Formula & Space group & System & Functional & Result & measured \\
\hline
vanadium dioxide(M1) & P2_1/c, #14 & - & r2SCAN meta-GGA & formation energy per atom -2.6 eV/atom & formation enthalpy = -717.6 kJ/mol (298.15 K) \\
Ta2Nb5Mo4 & C2/m, #12 & - & r2SCAN meta-GGA & bulk modulus 213 GPa & - \\
Pd2SeS & P-4m2, #115 & - & r2SCAN meta-GGA & magnetic moment 0.0 Bohr magnetons per atom & - \\
RbHfSe2 & P-3m1 & (10-10) surface & r2SCAN+rVV10 & surface energy per unit area 0.5 J/m2 & - \\